DFT results

1. alpha-cristobalite SiO2 (101) surface, single silanol coverage 4.9 /nm², reaction O-Sb(OEt)2* + H2S → O-Sb(OEt)(SH)* + EtOH (co-reactant's ligand exchange; following O-H* + Sb(OEt)3 → O-Sb(OEt)2* + EtOH; the grafted Sb is bonded to one O of the surface), 1.63 nm² supercell: RPBE//r2SCAN+rVV10 (remark: r2SCAN+rVV10 missed its lab check on barriers) ΔE‡ (from the adsorbed state) 0.46 eV, ΔETS with reactants at infinite separation as reference 0.48 eV, reverse activation barrier measured from the adsorbed final state 0.10 eV, energetic span of the reaction path, desorption included (largest rise from any state to a later one) 0.48 eV
2. clean a-HfO2, ligand transfer O* + MoF6 → O-MoF5* + F*, which hands F to a top Hf atom (originally bonded to 5 O), 1.19 nm² supercell: ωB97M-V//r2SCAN+rVV10 (remark: not checked against measurements; a barrierless path may exist; a higher saddle may lie on the way; one patch of a glass that a learned potential made; the saddle may be that of another motion) barrier height measured from the adsorbed state 0.00 eV, saddle-point energy relative to the separated reactants -2.97 eV, reverse activation barrier, Ea,rev 0.47 eV, overall activation barrier (maximum energy increase from any state to a subsequent one) 0.00 eV
3. β-ZrF4 (100) surface, ligand transfer F* + Ga(CH3)3 → CH3* + GaF(CH3)2, which hands CH3 to a top Zr atom (originally bonded to 6 F), 1.54 nm² supercell: r2SCAN+rVV10 (remark: this method missed its lab check on barriers; a higher saddle may lie on the way; a lower path may exist) barrier height measured from the adsorbed state 0.18 eV, saddle-point energy relative to the separated reactants -0.78 eV, reverse reaction barrier with the products still adsorbed 0.23 eV
4. beta-Si3N4 (0001) surface bearing 6.0 NH2 and 6.0 NH per nm², etch step (*N)2(*NH)SiF + HF(g) + iPrOH(g) → (*N)2SiF2···*NH2 + CH3(CH(CH3)(OH))(g) (HF adding across the Si-N back bond (to *NH), with iPrOH as the proton's relay), 1.50 nm² supercell: rev-vdW-DF2//r2SCAN+rVV10 (remark: r2SCAN+rVV10 missed its lab check on barriers) barrier height measured from the adsorbed state 1.23 eV, saddle-point energy relative to the separated reactants -0.06 eV, reverse reaction barrier with the products still adsorbed 0.42 eV, effective barrier including desorption, defined as the largest rise from any state to a later state 1.47 eV
5. HfF4(100) slab with one more HfF4 unit, ligand transfer F* + Hacac → acac* + HF, which hands acac to the added Hf atom (originally bonded to 6 F), 1.52 nm² supercell: ωB97M-V//r2SCAN+rVV10 (remark: r2SCAN+rVV10 missed its lab check on barriers; a higher saddle may lie on the way; a lower path may exist) barrier height measured from the adsorbed state 1.81 eV, saddle-point energy relative to the separated reactants -0.37 eV, activation energy of the reverse reaction, measured from an intermediate 1.29 eV
6. GaN (10-10) surface, otherwise clean, reaction GaCl3(g) + NH2* → NH(GaCl2)* + HCl(g) (exchange with a surface group; the two bonds swap partners) at a surface Ga atom, adjacent N-H group, surface supercell of 1.32 nm²: r2SCAN+rVV10 (remark: not checked against measurements; the saddle covers only part of the step) ΔE‡ (from the adsorbed state) 1.84 eV, ΔETS with reactants at infinite separation as reference -1.02 eV
7. hydrogenated amorphous silicon (a-Si:H) containing 10% hydrogen (H12Si108 supercell), reaction Si-H + NH3 → Si-NH2 + H2 of one molecule with one Si-H bond, at the bond site of the lowest-energy saddle point identified: r2SCAN+rVV10 (remark: barely checked against measurements; a learned potential made the glass; probably about 0.2 eV too low, to judge by coupled cluster on molecules) E_act with respect to the molecule's most favorable state next to the bond 0.81 eV
8. fluorine-terminated m-ZrO2(-111) with a F surface density of 18.0 nm⁻², ligand transfer F* + SOCl2 → Cl* + SOFCl, which hands Cl to a top Zr atom (originally bonded to 5 F and 3 O), 1.33 nm² supercell: rev-vdW-DF2//r2SCAN+rVV10 (remark: r2SCAN+rVV10 missed its lab check on barriers; a lower path may exist; the barrier may be largely the molecule's release from another site; the products lie above the transition state; the saddle covers only part of the step; the saddle may be that of another motion; the starting site has a lower form; the surface is metastable, as it has a lower form) barrier height measured from the adsorbed state 0.74 eV, saddle-point energy relative to the separated reactants 0.21 eV
9. InF3 surface with (01-12) orientation, ligand transfer F* + Ga(CH3)3 → CH3* + GaF(CH3)2, which hands CH3 to a top In atom (originally bonded to 6 F), 1.17 nm² supercell: RPBE//r2SCAN+rVV10 (remark: r2SCAN+rVV10 missed its lab check on barriers; a higher saddle may lie on the way; a ligand has nearly transferred in the adsorbed state; the barrier may be largely the molecule's release from another site; the saddle may be that of another motion) barrier height measured from the adsorbed state 0.71 eV
10. uncovered Co(0001) surface, reaction AlMe3 → AlMe2* + Me* (dissociative adsorption), 0.84 nm² supercell: RPBE//r2SCAN+rVV10 (remark: r2SCAN+rVV10 missed its lab check on barriers; a barrierless path may exist; other bonds change too) reaction barrier referenced to the starting point of the path 0.18 eV, ΔETS with reactants at infinite separation as reference 0.13 eV, barrier for the reverse reaction 0.77 eV
11. Ge(100)-(2×1), with one H on each dimer atom, etch step (*Ge)2(*GeH)GeH + H(g) → (*Ge)(*GeH)GeH2 + *Ge• (H• breaking the Ge-Ge back bond), 1.28 nm² cell: r2SCAN+rVV10 (remark: this method missed its lab check on barriers; no saddle was found; semilocal DFT tends to lower or remove radicals' barriers) activation energy referenced to the starting configuration of the path 0.00 eV
12. hydroxylated rutile SnO2 (110) surface with terminal and bridging OH densities of 4.7 and 4.7 nm⁻² respectively, reaction O-H* + InCp → O-In* + CpH (first ligand exchange), 1.29 nm² supercell: RPBE//r2SCAN+rVV10 (remark: r2SCAN+rVV10 missed its lab check on barriers; a higher saddle may lie on the way; sensitive to the slab's thickness; the path was followed in a higher electronic state) ΔE‡ (from the adsorbed state) 1.09 eV, ΔETS with reactants at infinite separation as reference 0.54 eV, reverse activation barrier measured from the adsorbed final state 0.68 eV
13. fivefold-coordinated site on GaF3(01-12), ligand transfer F* + HBr → Br* + HF, which hands Br to a top Ga atom (originally bonded to 5 F), 2.01 nm² supercell: RPBE//r2SCAN+rVV10 (remark: r2SCAN+rVV10 missed its lab check on barriers; a higher saddle may lie on the way; a lower path may exist; the saddle covers only a later part of the step) activation energy referenced to the starting configuration of the path 0.66 eV, saddle-point energy relative to the separated reactants 0.30 eV, effective barrier including desorption, defined as the largest rise from any state to a later state 0.67 eV
14. Si22C22O33H66 model of organosilicate glass (SiCOH) with a methyl-to-silicon ratio of 1, reaction Si-CH3 + CH3OH → Si-OCH3 + CH4 of one molecule with one Si-CH3 bond, at the bond site of the lowest-energy saddle point identified: rev-vdW-DF2 on r2SCAN+rVV10 geometries (remark: barely checked against measurements; the glass is a bond-switching model; probably about 0.2 eV too low, to judge by coupled cluster on molecules) E_act with respect to the molecule's most favorable state next to the bond 1.73 eV
15. bare zinc-blende ZnS(110), etch step XeF2(g) → F (on 1 Zn) + XeF (on 1 S) (XeF2 breaking its Xe-F bond), 1.22 nm² cell: HSE06-D3(BJ)//r2SCAN+rVV10 (remark: not checked against measurements) barrier height measured from the adsorbed state 0.63 eV, saddle-point energy relative to the separated reactants 0.00 eV, reverse activation barrier, Ea,rev 0.54 eV
16. 2×1-reconstructed Ge(001), otherwise H-terminated, reaction CH3* + H* → CH4(g) (recombinative desorption) at the two atoms of one dimer (Ge-CH3 and Sn-H), 2.56 nm² supercell: r2SCAN+rVV10 (remark: this method missed its lab check on barriers; the surface rearranged as it relaxed) energy barrier 2.05 eV, reverse activation barrier measured from the adsorbed final state 1.56 eV